Relaxed structures from a DFT study of interstitial H near the interface of monoclinic ZrO2(001) on amorphous SiO2

They can include metastable forms and reference structures, such as a clean host or a free molecule. Learned potentials proposed many of the starting structures, and made any amorphous part.

A periodic cell (HO178Si39Zr50, net moment 1 μB), relaxed in r2SCAN:
268
Lattice="11.5549 0 0 0.1303 11.6515 0 0 0 26.6745" pbc="T T T"
O 10.606 1.853 0.115
O 0.557 4.117 0.057
O 2.915 8.699 0.098
O 8.034 8.908 0.104
O 3.492 11.414 0.062
O 1.183 6.802 0.201
O 6.252 4.184 0.311
O 2.813 2.297 0.493
O 9.758 5.359 0.534
O 0.614 9.389 0.5
O 7.522 0.282 0.61
Zr 5.754 11.492 0.678
O 5.491 7.069 0.784
Zr 3.563 6.819 1.016
Zr 10.103 9.078 0.994
Zr 0.817 2.251 1.249
Zr 7.861 4.519 1.252
Zr 9.21 0.785 1.411
Zr 4.801 3.208 1.385
Zr 0.16 5.629 1.597
Zr 2.457 10.182 1.556
Zr 6.894 8.038 1.674
O 1.232 0.322 1.792
O 8.42 2.714 1.842
O 3.695 4.912 1.778
O 5.955 9.812 1.902
O 10.768 7.422 2.036
O 5.533 1.461 2.36
O 10.228 10.78 2.422
O 7.827 6.213 2.478
O 0.938 3.814 2.563
O 3.343 8.446 2.59
O 8.717 8.727 2.737
O 10.929 1.754 2.767
O 6.379 4.036 2.85
O 1.774 6.323 2.806
O 3.933 11.056 2.777
O 3.572 2.859 3.236
O 10.418 5.152 3.24
O 8.2 0.551 3.287
O 1.273 9.814 3.276
O 5.952 7.641 3.51
Zr 0.243 0.006 3.692
Zr 7.237 2.315 3.731
Zr 2.679 4.645 3.735
Zr 9.6 7.031 3.751
Zr 4.917 9.433 3.774
Zr 4.034 1.064 4.041
Zr 1.818 8.006 4.149
Zr 8.774 10.39 4.119
Zr 10.968 3.385 4.185
Zr 6.401 5.736 4.194
O 1.987 0.774 4.441
O 4.394 5.413 4.509
O 6.754 10.096 4.501
O 8.963 3.014 4.584
O 11.357 7.587 4.61
O 5.928 1.334 5.062
O 1.333 3.665 5.129
O 10.657 10.643 5.081
O 8.306 5.976 5.151
O 3.701 8.317 5.185
O 11.279 1.476 5.374
O 6.699 3.812 5.436
O 2.119 6.122 5.44
O 9.068 8.457 5.409
O 4.457 10.813 5.375
O 3.649 2.088 5.928
O 1.403 9.067 5.935
O 8.379 11.45 5.944
O 10.601 4.451 5.984
O 6.026 6.664 6.078
Zr 1.637 1.75 6.33
Zr 6.374 11.05 6.344
Zr 8.576 4.085 6.423
Zr 3.989 6.409 6.424
Zr 10.974 8.684 6.399
Zr 10.018 0.419 6.757
Zr 5.391 2.77 6.757
Zr 0.798 5.115 6.822
Zr 7.787 7.406 6.832
Zr 3.171 9.728 6.774
O 2.221 11.544 7.088
O 4.448 4.577 7.19
O 6.83 9.216 7.161
O 9.175 2.296 7.286
O 11.456 6.924 7.305
O 6.301 1.065 7.712
O 11 10.368 7.695
O 1.679 3.397 7.75
O 8.674 5.709 7.824
O 4.058 8.03 7.811
O 0.15 1.288 7.983
O 4.864 10.603 7.978
O 7.128 3.634 8.06
O 2.492 5.97 8.083
O 9.447 8.265 8.093
O 2.025 9.358 8.531
O 8.891 0.051 8.565
O 4.324 2.44 8.583
O 11.229 4.737 8.674
O 6.717 7.097 8.719
Zr 1.151 11.195 8.925
Zr 8.023 1.877 8.994
Zr 3.385 4.253 9.025
Zr 5.748 8.881 9.006
Zr 10.332 6.584 9.154
Zr 4.785 0.597 9.334
Zr 0.194 2.929 9.409
Zr 9.482 9.902 9.422
Zr 7.224 5.272 9.504
Zr 2.533 7.621 9.507
O 2.792 0.196 9.738
O 7.494 9.576 9.831
O 5.18 4.934 9.923
O 0.55 7.231 10.041
O 9.772 2.186 10.171
O 6.676 0.831 10.332
O 2.066 3.203 10.339
O 11.354 10.278 10.3
O 0.567 1.04 10.51
O 9.121 5.407 10.489
O 4.456 7.818 10.467
O 7.458 3.309 10.601
O 5.221 10.309 10.596
O 2.881 5.648 10.663
O 9.834 8.049 10.883
O 4.39 1.639 11.128
O 2.135 8.989 11.153
O 9.063 11.033 11.242
O 11.359 3.884 11.316
Zr 2.375 1.22 11.581
O 6.804 6.186 11.58
Zr 10.633 0.318 11.71
Zr 9.306 3.688 11.712
Zr 4.781 5.965 11.677
Zr 7.139 10.539 11.703
Zr 0.173 8.414 11.808
Zr 6.205 2.235 11.85
Zr 3.895 9.547 11.979
Zr 1.582 4.639 12.054
Zr 8.515 7.098 12.454
O 7.616 8.835 12.504
O 3.054 11.239 12.452
O 5.064 3.874 12.567
O 1.506 6.955 12.567
O 2.581 2.921 12.904
O 11.219 10.247 12.87
O 7.269 0.714 12.982
O 9.704 1.708 13.046
O 0.687 0.699 13.053
O 4.011 7.803 13.122
O 7.648 3.142 13.182
O 9.498 5.048 13.193
O 5.522 10.621 13.165
O 3.327 5.439 13.3
O 10.628 7.227 13.334
Si 4.033 3.13 13.599
Si 2.732 6.912 13.624
O 4.781 1.609 13.686
O 0.525 4.888 13.708
Si 8.256 1.765 13.784
Si 10.741 5.703 14.025
Si 0.717 11.018 14.005
O 1.592 9.557 14.088
Si 5.011 0.06 14.295
O 8.131 6.963 14.46
O 3.872 11.096 15.04
O 3.934 3.585 15.105
O 2.232 7.282 15.136
O 10.658 11.064 15.113
O 1.273 0.038 15.415
O 8.161 1.684 15.414
O 6.063 0.252 15.502
Si 1.573 8.712 15.497
O 10.573 5.484 15.629
H 10.648 0.201 15.667
O 8.949 9.112 15.774
Si 8.222 7.633 15.896
O 11.557 8.687 15.914
Si 10.358 9.733 16.148
Si 2.725 11.112 16.147
Si 6.828 1.38 16.35
O 6.76 7.839 16.527
O 5.936 2.725 16.591
Si 4.549 3.59 16.581
O 2.408 9.565 16.589
O 4.729 5.151 16.945
O 9.033 6.849 17.089
Si 10.329 5.888 17.168
O 3.093 0.306 17.409
O 3.402 2.948 17.517
O 10.409 10.435 17.578
O 11.623 6.697 17.722
O 4.54 7.747 17.728
O 7.183 0.738 17.793
Si 6.051 8.354 17.869
O 6.307 9.945 17.936
Si 4.148 6.194 18.044
O 2.559 6.051 18.207
Si 2.942 1.631 18.316
O 10.131 4.673 18.265
O 1.395 1.712 18.753
Si 7.046 11.114 18.785
Si 1.157 6.444 18.888
Si 10.129 10.671 19.161
O 6.615 7.765 19.283
O 4.896 5.764 19.41
O 8.518 10.705 19.37
O 10.736 0.397 19.559
O 3.951 1.529 19.552
O 1.334 7.796 19.736
Si 10.769 4.41 19.767
O 0.604 5.249 19.83
Si 0.322 1.482 19.945
O 10.831 9.472 19.99
O 6.013 11.417 19.993
O 11.081 2.868 20.104
Si 6.115 6.505 20.165
O 7.361 5.511 20.367
O 1.804 10.236 20.511
Si 0.727 9.014 20.578
Si 4.803 0.76 20.677
O 9.787 4.893 20.956
O 1.153 1.007 21.272
O 5.739 1.831 21.428
O 3.667 0.016 21.598
Si 8.317 5.036 21.584
O 5.51 6.913 21.619
Si 2.195 11.345 21.648
O 7.731 3.603 22.137
O 5.231 4.293 22.07
O 0.549 8.585 22.129
Si 6.214 3.042 22.368
Si 5.07 5.783 22.696
O 8.314 6.194 22.74
O 1.737 10.706 23.086
O 3.575 5.909 23.23
Si 0.77 9.429 23.492
O 6.04 2.45 23.873
O 6.051 5.896 23.978
O 10.896 9.912 24.043
Si 7.465 6.646 24.066
O 7.226 8.223 24.305
O 10.219 0.706 24.405
O 1.732 4.686 24.42
O 11.34 2.998 24.481
O 3.54 1.443 24.628
O 8.388 10.483 24.552
Si 3.237 5.189 24.653
O 1.374 8.483 24.652
O 10.818 5.529 24.813
Si 4.827 2.431 24.927
Si 9.909 10.862 24.878
O 4.187 3.907 24.977
Si 0.347 4.378 25.125
Si 11.198 1.619 25.271
Si 7.38 9.476 25.344
O 8.25 6.07 25.365
O 1.142 1.053 25.706
O 3.463 6.204 25.833
Si 9.797 6.259 25.832
O 6.042 10.261 25.763
Si 2.775 1.089 26.02
O 10.24 7.773 26.059
Si 1.412 8.286 26.255
O 5.28 1.846 26.386
O 10.065 10.856 26.495

A periodic cell (HO178Si39Zr50, charge -1), relaxed in r2SCAN:
268
Lattice="11.5549 0 0 0.1303 11.6515 0 0 0 26.6745" pbc="T T T"
O 10.612 1.857 0.101
O 0.561 4.13 0.052
O 2.91 8.72 0.098
O 8.027 8.92 0.105
O 3.493 11.425 0.062
O 1.192 6.813 0.205
O 6.222 4.206 0.3
O 2.802 2.304 0.49
O 9.754 5.358 0.541
O 0.605 9.395 0.5
O 7.516 0.273 0.618
Zr 5.742 11.497 0.68
O 5.483 7.074 0.782
Zr 3.553 6.83 1.002
Zr 10.091 9.09 0.992
Zr 0.81 2.26 1.247
Zr 7.836 4.532 1.236
Zr 9.203 0.798 1.406
Zr 4.783 3.223 1.393
Zr 0.151 5.64 1.6
Zr 2.442 10.192 1.56
Zr 6.878 8.051 1.677
O 1.219 0.331 1.788
O 8.39 2.718 1.805
O 3.662 4.925 1.763
O 5.923 9.816 1.891
O 10.752 7.433 2.027
O 5.514 1.466 2.361
O 10.21 10.787 2.412
O 7.81 6.22 2.469
O 0.921 3.819 2.561
O 3.322 8.448 2.587
O 8.698 8.736 2.735
O 10.912 1.761 2.76
O 6.352 4.047 2.832
O 1.747 6.33 2.818
O 3.91 11.062 2.782
O 3.554 2.873 3.235
O 10.42 5.174 3.244
O 8.2 0.571 3.294
O 1.257 9.825 3.277
O 5.936 7.652 3.511
Zr 0.222 0.015 3.695
Zr 7.208 2.325 3.719
Zr 2.653 4.657 3.743
Zr 9.583 7.041 3.748
Zr 4.887 9.439 3.782
Zr 4.007 1.072 4.045
Zr 8.743 10.398 4.119
Zr 10.949 3.394 4.183
Zr 6.378 5.742 4.191
Zr 1.797 8.015 4.158
O 1.958 0.782 4.441
O 8.934 3.072 4.52
O 4.37 5.424 4.502
O 6.72 10.117 4.48
O 11.333 7.606 4.602
O 5.902 1.343 5.047
O 1.315 3.679 5.131
O 8.283 5.992 5.138
O 10.631 10.656 5.074
O 3.675 8.333 5.19
O 11.253 1.491 5.377
O 6.666 3.819 5.412
O 2.1 6.136 5.446
O 9.044 8.462 5.408
O 4.423 10.824 5.378
O 3.614 2.091 5.922
O 1.372 9.077 5.94
O 10.575 4.441 5.985
O 8.346 11.406 5.953
O 6.004 6.656 6.08
Zr 6.334 11.053 6.349
Zr 1.604 1.752 6.351
Zr 8.544 4.094 6.399
Zr 3.963 6.412 6.436
Zr 10.945 8.69 6.405
Zr 5.354 2.78 6.749
Zr 9.979 0.426 6.755
Zr 0.776 5.114 6.832
Zr 7.762 7.411 6.831
Zr 3.13 9.745 6.796
O 9.035 2.257 7.147
O 6.773 9.2 7.132
O 2.174 11.555 7.101
O 4.414 4.583 7.192
O 11.434 6.93 7.287
O 6.236 1.071 7.678
O 10.961 10.366 7.7
O 1.65 3.392 7.757
O 8.632 5.708 7.806
O 4.022 8.032 7.81
O 0.101 1.294 8.011
O 7.072 3.657 8.035
O 4.827 10.604 7.983
O 2.472 5.961 8.096
O 9.433 8.254 8.09
O 8.885 0.095 8.563
O 4.282 2.453 8.575
O 1.999 9.376 8.554
O 11.228 4.761 8.657
O 6.697 7.093 8.728
Zr 7.97 1.906 8.962
Zr 5.707 8.886 9.009
Zr 1.084 11.215 8.975
Zr 3.341 4.247 9.053
Zr 10.307 6.577 9.159
Zr 4.728 0.622 9.349
Zr 0.143 2.94 9.444
Zr 9.458 9.925 9.42
Zr 7.154 5.26 9.496
Zr 2.503 7.625 9.52
O 2.714 0.234 9.742
O 7.452 9.61 9.758
O 9.697 2.515 9.872
O 5.128 4.917 9.94
O 0.533 7.15 10.003
O 6.629 0.87 10.272
O 11.341 10.213 10.298
O 2.031 3.202 10.37
O 8.996 5.5 10.463
O 4.444 7.804 10.452
O 0.443 1.001 10.648
O 7.391 3.347 10.594
O 5.18 10.314 10.581
O 2.847 5.649 10.714
O 9.775 8.007 10.812
O 4.338 1.625 11.137
O 2.12 8.92 11.176
O 9.029 11.035 11.19
O 11.332 3.965 11.295
Zr 2.32 1.207 11.62
O 6.734 6.16 11.61
Zr 9.248 3.614 11.707
Zr 4.737 5.95 11.73
Zr 7.099 10.535 11.674
Zr 0.114 8.335 11.814
Zr 6.208 2.227 11.88
Zr 3.88 9.537 11.979
Zr 10.794 11.626 11.98
Zr 1.545 4.63 12.108
Zr 8.482 7.08 12.44
O 7.558 8.805 12.419
O 3.044 11.224 12.435
O 5.035 3.853 12.62
O 9.786 1.816 12.663
O 1.475 6.959 12.692
O 11.087 9.893 12.842
O 7.16 0.653 12.86
O 2.549 2.907 12.934
O 7.745 2.922 13.104
O 4.035 7.766 13.082
O 9.378 4.995 13.168
O 5.489 10.554 13.174
O 0.698 0.623 13.275
O 10.562 7.105 13.263
O 3.3 5.446 13.369
Si 4.012 3.065 13.633
Si 8.454 1.433 13.694
O 4.738 1.548 13.708
O 0.438 4.812 13.72
Si 2.747 6.941 13.683
H 9.106 0.071 13.922
Si 10.634 5.612 14.005
Si 5.092 0.017 14.321
O 1.666 9.876 14.364
O 8.169 7.016 14.455
Si 0.925 11.357 14.588
O 3.89 3.535 15.132
O 2.373 7.461 15.179
O 4.061 11.015 15.213
O 8.23 1.8 15.337
O 11.038 11.08 15.291
O 6.221 0.27 15.433
O 10.46 5.388 15.606
Si 1.673 8.852 15.639
O 9.126 9.178 15.639
O 1.679 0.415 15.77
Si 8.363 7.746 15.862
O 0.13 8.664 16.068
Si 10.518 9.807 16.14
Si 6.953 1.442 16.267
Si 3.011 11.175 16.406
O 5.986 2.75 16.529
O 6.913 7.951 16.53
Si 4.599 3.595 16.565
O 2.487 9.672 16.797
O 4.755 5.176 16.875
Si 10.365 5.877 17.137
O 9.175 6.967 17.07
O 3.506 2.975 17.578
O 0.222 6.532 17.588
O 3.492 0.301 17.676
O 7.239 0.804 17.743
O 4.673 7.759 17.711
O 10.348 10.301 17.656
Si 6.172 8.399 17.872
Si 4.257 6.212 18.018
O 6.368 9.993 17.968
O 10.114 4.733 18.307
O 2.682 6.111 18.294
Si 3.094 1.684 18.434
O 1.512 1.656 18.741
Si 7.078 11.216 18.762
Si 1.212 6.44 18.851
Si 10.122 10.703 19.183
O 5.062 5.732 19.337
O 6.724 7.783 19.287
O 8.518 10.834 19.438
O 10.79 0.42 19.502
O 1.231 7.833 19.653
O 3.976 1.775 19.772
Si 10.819 4.426 19.766
O 0.65 5.272 19.825
Si 0.388 1.476 19.897
O 5.991 11.537 19.922
O 11.175 2.881 20.044
Si 6.222 6.506 20.14
O 10.792 9.552 20.118
O 7.467 5.524 20.395
O 1.824 10.216 20.509
Si 0.705 9.029 20.575
Si 4.836 0.82 20.74
O 9.871 4.858 21.012
O 1.182 0.998 21.255
O 5.834 1.76 21.587
Si 8.399 5.038 21.622
O 5.547 6.887 21.577
Si 2.217 11.335 21.632
O 3.824 11.648 21.592
O 5.278 4.265 22.06
O 0.595 8.558 22.127
O 7.79 3.619 22.192
Si 6.28 3.046 22.432
Si 5.101 5.765 22.658
O 8.375 6.203 22.775
O 1.753 10.703 23.077
O 3.605 5.892 23.194
Si 0.786 9.426 23.477
O 6.073 5.893 23.948
O 6.096 2.533 23.965
O 10.908 9.916 24.022
Si 7.479 6.649 24.071
O 7.228 8.224 24.311
O 10.227 0.711 24.394
O 1.726 4.742 24.412
O 11.367 3.003 24.474
O 8.397 10.482 24.543
O 3.566 1.462 24.634
Si 3.242 5.221 24.636
O 1.375 8.488 24.653
O 10.799 5.523 24.816
Si 9.92 10.863 24.862
Si 4.837 2.467 24.959
O 4.162 3.928 24.998
Si 0.351 4.392 25.121
Si 11.21 1.622 25.259
Si 7.382 9.487 25.341
O 8.234 6.072 25.391
O 1.151 1.05 25.688
O 3.472 6.258 25.798
Si 9.789 6.259 25.841
O 6.045 10.277 25.753
Si 2.781 1.099 26.014
O 10.232 7.774 26.057
Si 1.41 8.298 26.254
O 5.271 1.863 26.414
O 10.069 10.86 26.479

A periodic cell (HO178Si39Zr50, charge -1), relaxed in r2SCAN:
268
Lattice="11.5549 0 0 0.1303 11.6515 0 0 0 26.6745" pbc="T T T"
O 10.617 1.848 0.107
O 0.567 4.118 0.058
O 2.928 8.708 0.116
O 8.035 8.901 0.103
O 3.502 11.415 0.068
O 1.206 6.803 0.218
O 6.239 4.19 0.311
O 2.816 2.293 0.499
O 9.756 5.351 0.533
O 0.619 9.382 0.514
O 7.529 0.266 0.613
Zr 5.759 11.484 0.664
O 5.494 7.057 0.79
Zr 3.563 6.815 1.009
Zr 10.102 9.076 0.989
Zr 0.819 2.248 1.247
Zr 7.851 4.519 1.246
Zr 9.215 0.785 1.405
Zr 4.792 3.207 1.391
Zr 0.157 5.628 1.599
Zr 2.454 10.181 1.568
Zr 6.886 8.042 1.676
O 1.226 0.319 1.793
O 8.404 2.707 1.82
O 3.676 4.911 1.774
O 5.931 9.807 1.895
O 10.759 7.418 2.032
O 5.523 1.455 2.366
O 10.219 10.777 2.416
O 7.819 6.21 2.476
O 0.928 3.808 2.564
O 3.331 8.434 2.6
O 8.707 8.726 2.734
O 10.92 1.751 2.762
O 6.364 4.035 2.844
O 1.754 6.315 2.825
O 3.916 11.048 2.796
O 3.563 2.859 3.238
O 10.417 5.156 3.243
O 8.2 0.555 3.29
O 1.265 9.813 3.285
O 5.946 7.639 3.515
Zr 0.229 0.003 3.694
Zr 7.217 2.311 3.724
Zr 2.662 4.642 3.744
Zr 9.587 7.028 3.747
Zr 4.897 9.425 3.785
Zr 4.018 1.061 4.047
Zr 8.752 10.387 4.115
Zr 10.954 3.382 4.183
Zr 6.385 5.731 4.195
Zr 1.805 8.001 4.159
O 1.967 0.774 4.442
O 8.942 3.045 4.543
O 4.378 5.412 4.511
O 6.73 10.097 4.493
O 11.339 7.591 4.605
O 5.911 1.33 5.058
O 1.318 3.666 5.132
O 8.29 5.978 5.146
O 10.635 10.642 5.072
O 3.684 8.317 5.197
O 11.259 1.476 5.375
O 6.676 3.807 5.425
O 9.047 8.449 5.407
O 4.437 10.809 5.387
O 2.105 6.121 5.453
O 3.624 2.083 5.924
O 1.38 9.061 5.942
O 8.352 11.413 5.946
O 10.582 4.432 5.989
O 6.01 6.65 6.087
Zr 1.613 1.742 6.342
Zr 8.552 4.083 6.409
Zr 3.969 6.401 6.441
Zr 10.95 8.68 6.398
Zr 6.347 11.04 6.354
Zr 9.984 0.416 6.751
Zr 5.363 2.765 6.755
Zr 0.782 5.103 6.833
Zr 7.767 7.402 6.833
Zr 3.142 9.728 6.794
O 2.186 11.541 7.093
O 9.066 2.26 7.191
O 4.427 4.572 7.197
O 6.792 9.197 7.155
O 11.432 6.915 7.292
O 6.25 1.056 7.699
O 10.964 10.362 7.684
O 1.656 3.382 7.754
O 8.637 5.702 7.819
O 4.034 8.021 7.822
O 0.112 1.285 7.997
O 7.082 3.641 8.049
O 4.835 10.59 7.992
O 2.479 5.951 8.098
O 9.437 8.25 8.079
O 2.006 9.362 8.545
O 8.872 0.072 8.554
O 4.289 2.436 8.573
O 11.225 4.74 8.671
O 6.707 7.083 8.74
Zr 7.976 1.883 8.976
Zr 5.714 8.877 9.029
Zr 1.098 11.2 8.953
Zr 3.354 4.237 9.051
Zr 10.31 6.574 9.152
Zr 4.73 0.601 9.351
Zr 0.155 2.917 9.429
Zr 9.454 9.908 9.416
Zr 7.146 5.248 9.507
Zr 2.513 7.621 9.525
O 2.725 0.226 9.74
O 7.456 9.593 9.8
O 9.715 2.43 9.945
O 5.137 4.906 9.946
O 0.54 7.147 9.986
O 6.627 0.843 10.316
O 11.334 10.216 10.258
O 2.027 3.198 10.358
O 9.016 5.428 10.475
O 4.447 7.796 10.466
O 0.454 0.994 10.602
O 7.396 3.307 10.597
O 5.187 10.305 10.597
O 2.865 5.637 10.705
O 9.775 7.987 10.776
O 4.342 1.659 11.121
O 2.118 8.95 11.163
O 9.027 11.068 11.191
O 11.335 3.905 11.32
Zr 2.308 1.222 11.614
O 6.737 6.158 11.6
Zr 9.282 3.645 11.678
Zr 4.728 5.963 11.743
Zr 7.122 10.542 11.701
Zr 0.095 8.331 11.79
Zr 10.685 0 11.93
Zr 6.166 2.218 11.867
Zr 3.863 9.555 11.998
Zr 1.561 4.64 12.106
O 3.111 11.276 12.429
Zr 8.451 7.066 12.507
O 7.595 8.822 12.455
O 5.016 3.868 12.602
O 1.466 6.941 12.609
O 11.039 9.919 12.754
O 9.691 1.693 12.912
O 2.554 2.919 12.928
O 7.266 0.704 12.968
O 7.649 3.115 13.116
O 3.996 7.787 13.099
O 0.741 0.657 13.167
O 9.457 4.932 13.188
O 10.542 7.098 13.243
O 5.535 10.612 13.169
O 3.282 5.473 13.37
Si 4.009 3.084 13.637
O 4.76 1.573 13.696
Si 8.288 1.754 13.749
O 0.49 4.839 13.727
Si 2.688 6.966 13.677
Si 10.679 5.625 14.019
Si 5.064 0.031 14.338
O 1.634 9.929 14.267
O 8.063 6.87 14.447
Si 0.882 11.399 14.515
O 3.891 3.55 15.133
O 2.195 7.501 15.119
O 10.94 11.213 15.07
O 4.013 11.003 15.166
O 8.198 1.791 15.366
O 6.161 0.301 15.475
O 9.076 8.992 15.549
O 10.512 5.426 15.611
Si 1.461 8.912 15.564
O 1.638 0.444 15.703
Si 8.289 7.645 15.855
O 11.475 8.849 15.876
Si 10.19 10.101 16.12
Si 6.904 1.44 16.33
H 9.068 11.095 16.347
Si 2.931 11.154 16.347
O 5.998 2.798 16.516
O 6.824 7.879 16.501
Si 4.591 3.616 16.576
O 2.369 9.674 16.715
O 4.718 5.197 16.882
Si 10.334 5.886 17.149
O 9.024 6.814 17.078
O 3.451 0.269 17.607
O 3.521 2.951 17.577
O 0.122 6.656 17.624
O 4.616 7.79 17.722
O 10.661 10.167 17.73
O 7.15 0.852 17.814
Si 6.137 8.389 17.848
O 6.387 9.979 17.93
Si 4.196 6.243 18.012
O 2.613 6.136 18.233
O 10.16 4.686 18.275
Si 3.111 1.637 18.409
O 1.542 1.647 18.759
Si 1.167 6.502 18.838
Si 7.114 11.174 18.755
Si 10.213 10.68 19.162
O 4.983 5.757 19.344
O 6.686 7.774 19.269
O 8.587 10.802 19.333
O 10.808 0.44 19.526
O 4.046 1.677 19.711
O 1.248 7.869 19.67
Si 10.839 4.423 19.751
O 0.636 5.318 19.813
Si 0.418 1.476 19.917
O 6.059 11.438 19.972
O 11.233 2.898 20.073
Si 6.181 6.502 20.122
O 10.807 9.603 20.243
O 7.42 5.503 20.366
O 1.864 10.224 20.538
Si 0.728 9.052 20.608
Si 4.889 0.76 20.727
O 9.847 4.856 20.965
O 1.222 1.008 21.277
O 5.866 1.747 21.55
Si 8.379 5.034 21.579
O 5.54 6.875 21.579
O 3.864 11.644 21.617
Si 2.254 11.344 21.654
O 5.266 4.244 22.058
O 7.786 3.619 22.177
O 0.66 8.547 22.156
Si 6.283 3.03 22.409
Si 5.103 5.747 22.653
O 8.367 6.203 22.734
O 1.784 10.717 23.106
O 3.613 5.876 23.207
Si 0.827 9.429 23.493
O 6.095 2.505 23.943
O 6.084 5.873 23.94
Si 7.489 6.636 24.042
O 10.943 9.906 24.042
O 7.233 8.209 24.301
O 10.236 0.699 24.401
O 1.748 4.707 24.426
O 11.367 2.995 24.48
O 8.418 10.459 24.544
O 3.571 1.452 24.638
Si 3.26 5.202 24.644
O 1.408 8.487 24.672
O 10.828 5.522 24.817
Si 9.94 10.847 24.864
Si 4.85 2.45 24.951
O 4.186 3.914 25.016
Si 0.365 4.379 25.123
Si 11.215 1.613 25.262
Si 7.396 9.466 25.332
O 8.256 6.061 25.358
O 1.158 1.051 25.705
O 6.062 10.262 25.749
O 3.481 6.238 25.811
Si 9.8 6.25 25.829
Si 2.79 1.09 26.019
O 10.245 7.764 26.062
Si 1.428 8.289 26.266
O 5.287 1.846 26.409
O 10.079 10.848 26.486
